First-principles data

Crystal; Space group; Case; Method; Remark; Result
Pt₅Cu₃; R3̄m; Fᵢ; r2SCAN meta-GGA; -; "E_bind (single F interstitial) 0.53 eV; volume change on inserting one F atom 8.5 Å^3; change in total magnetic moment of the cell on adding one F atom 0.00 μ_B"
Zr₅Si₄; P4₁2₁2; Fᵢ; GGA-PBEsol; -; "E_bind (single F interstitial) 2.86 eV; volume change on inserting one F atom 8.1 Å^3; change in total magnetic moment of the cell on adding one F atom 0.00 μ_B"
MgZr₃N; Pm3̄m; Fᵢ; r2SCAN meta-GGA; -; "E_bind (single F interstitial) 3.60 eV; volume change on inserting one F atom 3.3 Å^3; change in total magnetic moment of the cell on adding one F atom 0.00 μ_B"
SrMg₈Ga₄; I4/mmm; Fᵢ; r2SCAN meta-GGA; -; "E_bind (single F interstitial) 5.01 eV; volume change on inserting one F atom 0.6 Å^3; change in total magnetic moment of the cell on adding one F atom 0.00 μ_B"
MoZn₇; Fm3̄m; Fᵢ; r2SCAN meta-GGA; with one Zn atom pushed out of its site, with the framework broken; E_bind (single F interstitial) 1.95 eV
Zr₅N₆; C2/m; Fᵢ; r2SCAN meta-GGA; -; "E_bind (single F interstitial) 1.94 eV; volume change on inserting one F atom 10.5 Å^3; change in total magnetic moment of the cell on adding one F atom 0.00 μ_B"